Calculated properties

With LAK on r²SCAN geometries, we obtain for a Ga atom (bonded to 4 O; 3.81 Å from the defect) at an O vacancy holding one H (charge +1; as H on metal; the missing O was bonded to 1 In and 2 Zn; nearest metals Zn at 2.0 Å, In at 2.1 Å, Zn at 2.3 Å, Ga at 2.8 Å and Ga at 3.0 Å) in amorphous InGaZnO4 (remark: such values missed their lab check; a learned potential made the glass) a ⁷¹Ga quadrupolar coupling constant C_Q of 9.7 MHz.
With HSE06 on r²SCAN geometries, we obtain for a Ga atom (bonded to 4 O; 3.13 Å from the defect) at an O vacancy holding one H (charge -1; as H on metal; the missing O was bonded to 3 Ga; nearest metals Ga at 1.3 Å, Ga at 1.8 Å, Ga at 2.5 Å, Ga at 3.0 Å and Ga at 3.1 Å) in glassy Ga2O3 (remark: such values missed their lab check; a learned potential made the glass; metals trap two of the electrons, and in HSE06 such forms are almost never as stable as charge +1) a ⁷¹Ga quadrupolar coupling constant C_Q of -16.1 MHz.